Q: What does r²SCAN give for a Zn atom (bonded to 3 O; to 4 O without the defect; 2.49 Å from the defect) at an O vacancy (charge +2; the missing O was bonded to 1 Ga and 3 Zn; nearest metals Zn at 2.5 Å, Zn at 2.7 Å, Zn at 2.8 Å, Zn at 2.9 Å and Ga at 3.0 Å) in amorphous Ga-Zn-O with Ga:Zn = 1:2 (remark: such values missed their lab check; a learned potential made the glass; includes a lasting rearrangement of the glass)?
A: The quadrupole coupling C_Q of ⁶⁷Zn is 58.5 MHz and the field-gradient asymmetry η is 0.20.

Task: estimate the r²SCAN result for an In atom (bonded to 5 O at 2.06 to 2.21 Å) (the higher in coupling of 2 such) in amorphous In-Zn-O with In:Zn = 5:1 (pristine structure from quench run 6) (remark: such values missed their lab check, which had only other elements; a learned potential made the glass).
Answer: quadrupole coupling C_Q of ¹¹⁵In 333 MHz and field-gradient asymmetry η 0.77